First-principles data

Compound  Case  Functional  Remark  Result
reaction Al(CH3)3(g) + RuO4(g) + 9/2 H2(g) → RuAl(s) + C2H6(g) + CH4(g) + 4 H2O(g)  -  RPBE//rev-vdW-DF2  this method missed its lab check, putting depositions too far uphill  ΔE_elec of reaction -8.53 eV; free energy change of the reaction at 200 °C, 1 bar of each gas -7.36 eV; free energy change of the reaction at 300 °C, 1 bar of each gas -7.30 eV; free energy change of the reaction at 400 °C, 1 bar of each gas -7.22 eV
5-layer stack of BN in Ab Ba Ac Cb Bc stacking  sites lettered from the bottom, anions in capitals  HSE06-D3(BJ) on r2SCAN+rVV10 geometries  not checked against measurements  potential step (top vacuum minus bottom vacuum) 236.5 mV; perpendicular 2D polarization P_⊥ (positive from bottom to top) 2.094 pC/m
CH3C(O)CHCCHCH* → CH3C(O)CHCCHC* + H* on Ir(111)  -  rev-vdW-DF2  -  length of the breaking C-H bond in the transition state 1.52 Å; ν‡ (magnitude of the imaginary frequency, fixed slab) 861 1/cm; q_Bader(ads) at the TS -0.68 e; zero-point energy correction to the forward activation energy -0.14 eV
reaction CH2C* → CH2* + C* on Si-terminated HfSi(210) (axes b < c < a)  -  rev-vdW-DF2  this method missed its lab check  forward activation barrier from the adsorbed reactant 2.05 eV